Computed values

- TiSn₂SSe₅ [P3m1], on the lattice of HfSn2SSe5: HSE06 calculated energy band gap 1.1 eV
- Ba₅Mg₆ intermetallic [P6̄m2]: LDA+SOC electronic DOS in a window of about ±0.4 eV centered on the Fermi energy 1.052 states/eV per atom
- InAl₃P₂Sb₂ [Cmm2]: PBEsol calculated minimum vertical band gap 0.494 eV
- InTe-II, +2.4% uniaxial strain along [111], other dimensions held: HSE06 electronic DOS in a window of about ±0.2 eV centered on the Fermi energy 0.452 states/eV per atom, average Fermi velocity 10.15 10⁵ m/s